Simulation summary

transition-state theory on ωB97M-V//r2SCAN+rVV10 run on hydroxylated (101) surface of α-cristobalite SiO2, 4.9 OH nm⁻², all single silanols, reaction O-Si(OEt)3* → O-SiH(OEt)2* + MeCH=O (β-hydride elimination; following O-H* + Si(OEt)4 → O-Si(OEt)3* + EtOH; the grafted Si is bonded to one O of the surface), slab model with a 1.63 nm² lateral cell (remark: not checked against measurements) finished: log10 of the rate constant of crossing the barrier in s⁻¹ (100 °C) = -31.2, log10 of the rate constant of crossing the barrier in s⁻¹ (200 °C) = -21.9, log10 of the rate constant of crossing the barrier in s⁻¹ (300 °C) = -15.8, log10 of the rate constant of crossing the barrier in s⁻¹ (400 °C) = -11.5
transition-state theory on HSE06-D3(BJ)//r2SCAN+rVV10 with a CCSD(T) cluster correction run on Ge(110) surface with all other surface sites capped by H, reaction I* + H* → HI(g) (recombinative desorption) at two bonded surface atoms (Ge-I and Ge-H), slab model with a 1.36 nm² lateral cell (remark: r2SCAN+rVV10 missed its lab check on barriers; the products lie above the transition state) finished: log10 of the rate constant of crossing the barrier in s⁻¹ (300 °C) = -4.7, log10 of the rate constant of crossing the barrier in s⁻¹ (400 °C) = -2.0, log10 of the rate constant of crossing the barrier in s⁻¹ (500 °C) = 0.0
transition-state theory on r2SCAN+rVV10 run on Cl/Si0.5Ge0.5(100)-(2×1) at a coverage of one Cl on each dimer atom, etch step (*Si)GeCl3 → *SiCl + GeCl2(g) (GeCl2 leaving; once the site has reacted with 2 Cl2), at the Ge that starts bonded to Cl at 2.18, Cl at 2.18, Cl at 2.20, Cl at 2.77 and Si at 2.53 Å, whose 2.18 Å bond breaks, whose 2.53 Å bond breaks, 1.22 nm² cell (remark: this method missed its lab check on barriers; a lower path may exist; includes the strain of a crowded layer; one random arrangement of the alloy) finished: log10 of the rate constant of crossing the barrier in s⁻¹ (25 °C) = 6.1, log10 of the rate constant of crossing the barrier in s⁻¹ (250 °C) = 9.0, log10 of the rate constant of crossing the barrier in s⁻¹ (600 °C) = 10.6
transition-state theory on rev-vdW-DF2//r2SCAN+rVV10 run on (0001) surface of β-Si3N4 covered with NH2 (6.0 nm⁻²) and NH (6.0 nm⁻²), reaction N-H* + N-Ta(NH2)4* → (N)2Ta(NH2)3* + NH3 (condensation; following N-H* + TaCl5 → N-TaCl4* + HCl and then N-TaCl4* + NH3 → N-TaCl3(NH2)* + HCl and then N-TaCl3(NH2)* + NH3 → N-TaCl2(NH2)2* + HCl and then N-TaCl2(NH2)2* + NH3 → N-TaCl(NH2)3* + HCl and then N-TaCl(NH2)3* + NH3 → N-Ta(NH2)4* + HCl; the grafted Ta is bonded to one NH of the surface), simulation box cross-sectional area: 1.50 nm2 (remark: not checked against measurements; may be largely strain) finished: log10 of the rate constant of crossing the barrier in s⁻¹ (100 °C) = -2.9, log10 of the rate constant of crossing the barrier in s⁻¹ (200 °C) = 0.0, log10 of the rate constant of crossing the barrier in s⁻¹ (300 °C) = 1.9, log10 of the rate constant of crossing the barrier in s⁻¹ (400 °C) = 3.2
transition-state theory on HSE06-D3(BJ)//r2SCAN+rVV10 with a ωB97M-V cluster correction run on Si(100)-2×1 fully terminated by H–Si–Si–H dimers, reaction Si-H* + LaCp3 → Si-La(C5H5)2* + CpH (ligand exchange on a hydrogen-ended surface), simulation box cross-sectional area: 1.18 nm2 (remark: not checked against measurements; the products lie above the transition state) finished: log10 of the rate constant of crossing the barrier in s⁻¹ (from the adsorbed state, 100 °C) = -9.3, log10 of the rate constant of crossing the barrier in s⁻¹ (from the adsorbed state, 200 °C) = -5.1, log10 of the rate constant of crossing the barrier in s⁻¹ (from the adsorbed state, 300 °C) = -2.3, log10 of the rate constant of crossing the barrier in s⁻¹ (from the adsorbed state, 400 °C) = -0.3